Simulation summary

| Crystal | Space group | Case | Theory | Remark | Result |
|---|---|---|---|---|---|
| bare W(110) | - | reaction C3H9Si* + H2O → C3H10Si + OH* at a full inhibitor layer of chlorotrimethylsilane (bound by SiMe3Cl → SiC3H9* + Cl*; 2.0 per nm²), 1.48 nm² cell | rev-vdW-DF2//r²SCAN+rVV10 | r2SCAN+rVV10 missed its lab check on layers' densities and losses | overall energy change of reaction from isolated reactants to isolated products 0.05 eV |
| niobium arsenide | I4₁md, no. 109 | freestanding (100) thin film (t = 0.52 nm), 3-layer slab | DFT-r2SCAN | magnetic here, unlike the bulk, perhaps spuriously | electronic density of states at the Fermi energy, N(EF) 0.565 states/(eV atom) |
| gas-phase ion-pair formation e⁻ + YMe3 → YMe2⁺ + CH3⁻ + e⁻ | - | - | r²SCAN-D4//ωB97X-D3(BJ) | not checked against measurements | thermochemical reaction threshold ΔE(0 K) 8.41 eV |
| Ir₃ScSi₇ | R3̄c, no. 167 | structure optimized with r2SCAN | r²SCAN + spin-orbit coupling | its Fermi surface is small, so slight doping could change this greatly | vF (Fermi-surface average) 3.07 ×10⁵ m/s |
| N_O defect in a-In-Zn-O (In/Zn = 1/5) | - | O site with original O–Zn bond lengths of 1.94, 1.96, 1.96 and 2.03 Å, EF at the CBM, referenced to ½N₂ and ½O₂ | DFT-HSE06 | a learned potential made the glass; not checked against measurements, and a related check on crystals missed; one site in one model | defect formation energy E^f[X^q] for q = +1 5.71 eV; defect formation energy E^f[X^q] for q = -1 4.11 eV |
| Ti2AlC MAX phase | P63/mmc | (10-10) top surface, current along [-12-10], single crystal with fully diffuse surfaces | r²SCAN + a Boltzmann size-effect model | not checked against measurements; its bulk resistivity comes from a calculation that missed its lab check | 295 K resistivity of a square nanowire, 5 nm × 5 nm cross-section 28.2 μΩ·cm; 295 K resistivity of a square nanowire, 10 nm × 10 nm cross-section 18.0 μΩ·cm; 295 K resistivity of a square nanowire, 20 nm × 20 nm cross-section 12.8 μΩ·cm |
| amorphous 5:1:6 indium-gallium-zinc oxide | - | O atom (bonded to 3 In and 1 Ga; 3.23 Å from the defect) at an O vacancy holding one H (charge +1; as H on metal; the missing O was bonded to 2 In and 2 Zn; nearest metals Zn at 2.0 Å, In at 2.2 Å, Zn at 2.2 Å, In at 2.3 Å and Ga at 3.7 Å) | DFT-r2SCAN | not checked against measurements; a learned potential made the glass; without the cell's charged background, about 0.2 eV higher per unit of positive charge; with the core hole its sign may differ | initial-state contribution to the O 1s binding energy shift from the average over O atoms in the defect-free film 0.54 eV; initial-state O 1s core-level shift (CLS) from the same atom's binding energy in the pristine structure 0.10 eV |
| oxygen vacancy in amorphous In–Ga–O (In:Ga = 1:1) | - | independent structural model 2 with 180 atoms | HSE06 (relaxed in HSE06) + transition-state theory with r²SCAN prefactors | a learned potential made the glass; not checked against measurements; corrected for the glass's own relaxation | common logarithm of the defect's diffusion coefficient in cm² s⁻¹, charge state +2, 100 °C -17.1; common logarithm of the defect's diffusion coefficient in cm² s⁻¹, charge state +2, 200 °C -13.8; common logarithm of the defect's diffusion coefficient in cm² s⁻¹, charge state +2, 300 °C -11.7; common logarithm of the defect's diffusion coefficient in cm² s⁻¹, charge state +2, 400 °C -10.3 |
| clean Cu(100) single-crystal surface | - | ordered monolayer of the thiol C12H23F3S (R-SH → RS* + ½ H2, R = 12,12,12-trifluorododecyl), 3.16 molecules/nm², 1 per cell | r²SCAN+rVV10 on rev-vdW-DF2 geometries | not checked against measurements; without the metal adatoms that real thiolates bind | SAM formation energy per molecule vs the unfunctionalized surface and gas-phase precursor (negative if exothermic) -2.74 eV |
| gaseous Ru(allyl)⁻ | - | singlet, anion of: (allyl)ruthenium | ωB97X-D3(BJ) | a ground state's spin is unsure; lacks the spin-orbit correction | zero-point energy EZP 1.881 eV |
| gas-phase ReI₂ fragmenting into ReI and atomic iodine | - | - | CCSD(T)//ωB97X-D3(BJ) | not checked against measurements; a ground state's spin is unsure | bond dissociation energy at 0 K 3.28 eV |
| dissociative electron capture by gaseous InH(OH) to give In(OH)⁻ and atomic hydrogen | - | - | PBE0-D3(BJ)//ωB97X-D3(BJ) | not checked against measurements | thermochemical reaction threshold ΔE(0 K) 0.73 eV |
| gaseous NbO(NH2)2⁺ | - | cation of: diamidooxoniobium | ωB97M-V//ωB97X-D3(BJ) | - | multiplicity of the electronic ground state 1 |
| amorphous In-Ga-Zn oxide (In:Ga:Zn = 1:1:4) | - | O atom (bonded to 1 In and 3 Zn; 3.18 Å from the defect) at an O vacancy (charge +2; the missing O was bonded to 1 In, 1 Ga and 1 Zn; nearest metals Ga at 1.9 Å, In at 2.1 Å, Zn at 2.3 Å, Zn at 3.2 Å and Zn at 3.3 Å) | LAK on r²SCAN geometries | such values missed their lab check; a learned potential made the glass; includes a lasting rearrangement of the glass | ¹⁷O quadrupolar coupling constant C_Q -2.62 MHz |
| gas-phase reaction InCl2(acac) → InCl(acac) + Cl | - | acac: acetylacetonato | PBE0-D3(BJ) | - | reactant In-Cl distance to the leaving group 2.312 angstrom; summed Wiberg-Mayer bond order to the departing ligand 0.88; relaxed force constant of the bond that breaks 215 N/m; atoms-in-molecules (AIM) charge on the leaving ligand in the reactant -0.59 e; vertical electronic dissociation energy (unrelaxed fragments) 394 kJ/mol |
| gaseous BiMe2 | - | name: dimethylbismuth | ωB97X-D3(BJ) | - | centre-to-ligand Bi–C distance 2.240 angstrom; angle C-Bi-C 92 deg |
| *CHOH → *HCO + *H on Al₃Ti(110) (Al-terminated) | - | - | harmonic transition-state theory on RPBE//rev-vdW-DF2 | - | log10(k1/s⁻¹), forward step, T = 200 °C 6.7; log10(k1/s⁻¹), forward step, T = 300 °C 7.7; log10(k1/s⁻¹), forward step, T = 400 °C 8.4; log10 of the site-normalized backward rate constant in s⁻¹ at unit coverages, 300 °C 2.9 |
| α-quartz SiO2 | P3221 | S on O's site next to interstitial Na, charge -1, atom: Si with 3 O at 1.63 to 1.69 Å and 1 Si at 2.44 Å, part of the defect | r²SCAN ΔSCF | such values missed their lab check; the frozen core may make Si's shifts 10 to 20% too large | ΔBE(Si 2p) vs. defect-free bulk -2.32 eV; initial-state Si 2p binding-energy shift with respect to the pristine crystal -1.74 eV; final-state contribution to the Si 2p core-level shift relative to the perfect crystal -0.58 eV |
| amorphous TiO₂ with 4.1 OH/nm² | - | reaction O-H* + RuCpEt(CO)2 → O-Ru(C5H5)(CO)2* + C2H6 (RuCpEt(CO)2 = dicarbonyl(cyclopentadienyl)(ethyl)ruthenium), 1.46 nm² slab cell, gas phase at 10 Pa | transition-state theory on optB88-vdW//r²SCAN+rVV10 | r2SCAN+rVV10 missed its lab check on sticking probabilities; one patch of a glass that a learned potential made | log10 of the site-normalized net reaction rate in s⁻¹ at 150 °C, with competing channels neglected -0.1; log10 of the site-normalized net reaction rate in s⁻¹ at 250 °C, with competing channels neglected -0.4; log10 of the site-normalized net reaction rate in s⁻¹ at 350 °C, with competing channels neglected -0.6; log10 of the site-normalized net reaction rate in s⁻¹ at 450 °C, with competing channels neglected -0.7 |
| AlMe3 adsorbed on bare InAs(110) | - | coverage 0.64 per nm², intact | rev-vdW-DF2//r²SCAN+rVV10 | the same calculation in r2SCAN+rVV10 missed its lab check; counts from the monomer, though the vapour can be largely dimers | binding energy to the surface (negative if bound) -0.99 eV |
| single tantalum adatom on suspended monolayer SnS₂ (1T polytype) without defects | - | - | RPBE on r²SCAN+rVV10 geometries | not checked against measurements; may not be converged; a lower state that displaces an atom of the sheet isn't counted | trans-sheet penetration energy barrier measured from the deepest adsorption or binding site 3.73 eV |
| the reaction Al(C2H5)3* → Al(C2H5)2* + C2H5* on Al-terminated θ-CuAl2(001) precovered with 8.2 Cl per nm² | - | 1.46 nm² cell | rev-vdW-DF2 | the surface itself rearranges | transition-state Al–C bond length for the bond being broken 3.11 angstrom; ν_imag of the transition state (magnitude, slab frozen) 30 1/cm; transition-state net Bader charge of the adsorbate 0.18 e; zero-point energy correction to the forward activation energy 0.05 eV |
| the aqueous cleavage of the Ge-Si bond of GeH(SiH3)(OH)-SiH3 (a cluster model of SiGe) by OH⁻ | - | 3 further explicit waters, etchant at 1 mol/L, associative path | ωB97M-V/C-PCM//B3LYP-D4 | this method missed its lab check; ωB97M-V's barriers for Ge and SiGe are far above those from measured etch rates | maximum Gibbs energy rise from the reactants or any minimum to a later transition state at 25 °C 78.3 kJ/mol; log10 of the Eyring rate constant per bond (s⁻¹) at 25 °C and 1 M etchant -0.9 |
| NH_ads → H_ads + N_ads on the (101̄5) surface of ruthenium | - | - | rev-vdW-DF2 | not checked against measurements | reaction energy with each species adsorbed separately -0.24 eV |
| (2×1)-reconstructed Si(100) carrying one H on every dimer atom | - | etch step (*Si)2(*SiH)SiF + HF(g) → (*Si)(*SiH)SiF2 + *SiH (HF breaking the Si-Si back bond), 1.18 nm² surface cell | ωB97M-V//r²SCAN+rVV10 | r2SCAN+rVV10 missed its lab check on barriers | activation energy from the adsorbed state 1.79 eV; relative energy of the transition state, with the separated reactants as zero 1.41 eV; reverse activation energy 2.30 eV |
| wurtzite AlN | P63mc | Zr on Al's site next to a vacancy of Al, in its lowest form at each charge | DFT-HSE06 | not checked against measurements | acceptor level (0/−) above Ev 1.98 eV; pressure coefficient of the (0/-1) transition level relative to the valence band maximum 0 meV/GPa; pressure coefficient of the (0/-1) transition level relative to the conduction band, as depth below the CBM 44 meV/GPa |
| gas-phase ion-pair formation e⁻ + SbH2Ph → SbHPh⁺ + H⁻ + e⁻ | - | - | B2GP-PLYP-D3(BJ)//ωB97X-D3(BJ) | not checked against measurements | thermochemical reaction threshold ΔE(0 K) 9.44 eV |
| Si dangling bond (backed by two N and one O) near the interface of SiO2 on Si3N4 | - | 0.7 Å into the amorphous Si3N4 from interface 2, Fermi level at the VBM of amorphous Si3N4, against H2 molecules | DFT-HSE06 | one site in one model; its depth differs with its charge; not checked against measurements | E^f (q = +1), H-passivated site as reference -0.28 eV |
| HfO₂, tetragonal, S.G. P42/nmc | - | pinned to the (011) surface mesh of the polar phase at -3% biaxial strain, own lowest-energy film orientation | r²SCAN+rVV10 | the tetragonal cell is distorted, and is tetragonal only on average | cell volume per cation 34.49 Å³; half the trace of the in-plane stress tensor (tensile positive) 0.7 GPa |
| ion-pair production in the gas phase (e + NbOF₃ → NbOF₂⁺ + F⁻ + e) | - | - | r²SCAN-D4//ωB97X-D3(BJ) | not checked against measurements | thermochemical reaction threshold ΔE(0 K) 11.74 eV |
| wurtzite-structure AlN containing 8.33 at.% calcium and 8.33 at.% titanium relative to total cations | - | (0001) growth plane, 0% biaxial strain, one quasi-random Al₄₀Ca₄Ti₄N₄₈ simulation cell, free of domain walls | r²SCAN+rVV10 | this method missed its lab check | effective piezoelectric coefficient d33,f of a clamped film along the film normal 5.62 pm/V |
| aqueous conversion of [Cd(C6H5O7)(H2O)5]⁻ (capped trigonal prismatic, singlet, ligand bound by 1 alcohol OH and 1 carboxyl O, protonated at coordinated alcohol O) to [Cd(C6H5O7)(H2O)4]⁻ (capped octahedral, singlet, ligand bound by 1 alcohol OH and 2 carboxyl O, protonated at coordinated alcohol O) | - | balanced by liquid water; ligand, in any protonation state: citrate | LC-ωPBE-D3(BJ)/SMD//B3LYP-D4 with no outer waters | not checked against measurements | change in standard Gibbs free energy at 25 °C -6.3 kJ/mol |